{"formula": "ordered HfTe₁.₅S₁.₅", "case": "two-dimensional (2D) nanosheet", "xc": "DFT-PBE", "a-axis lattice constant [Å]": 3.763, "b-axis lattice constant [Å]": 5.444, "distance between the outermost atomic planes [Å]": 6.828}
{"formula": "ordered Hf₀.₅Zr₀.₅O₂", "sg": "Pmmn, no. 59", "case": "(100) surface, 7.1 Å film", "xc": "DFT (r2SCAN)", "electron affinity χ [eV]": 1.93}
{"formula": "ordered Mg₀.₅Cd₀.₅Te", "sg": "P3m1, no. 156", "xc": "GLLB-SC", "theoretical band gap [eV]": 2.39}
{"formula": "InGaAl₂N₄", "sg": "Pm, no. 6", "xc": "DFT-PBE", "maximum phonon frequency at Γ (simulation cell) [cm-1]": 742.0, "ΔH_mix relative to InAlN₂ (Pmn21) and GaAlN₂ (Pmn21) [meV per atom]": 20.52}
{"formula": "β-Si3N4", "sg": "P63/m", "case": "O substituting for N (site 1 of 2), 1 in 16", "xc": "MACE-MPA-0 (machine-learned potential)", "substitution energy [eV]": -1.79}
{"formula": "In2Ga3AlP6", "sg": "Cm", "xc": "r²SCANh", "theoretical maximum gap around the Fermi energy [eV]": 1.850, "theoretical E_gap (HOMO-LUMO) [eV]": 1.850}
{"formula": "B2TaNbO8", "sg": "I-4m2", "case": "Hf substituting for Ta, 1 in 4", "xc": "DFT-PBE", "a-axis lattice constant [Å]": 6.302, "lattice parameter c [Å]": 5.527, "average nearest-neighbor distance at the 8-coordinate dopant site [Å]": 2.141, "volume change per atom [%]": 0.845}
{"formula": "ordered Ge₀.₇Si₀.₃", "sg": "Cm, no. 8", "case": "neutral Si vacancy defect (site 1 of 2), 30-atom cell, Ge-rich", "xc": "LAK", "remark": "doubtful: it includes the strain energy of another functional's geometry", "E_form [eV]": 3.18}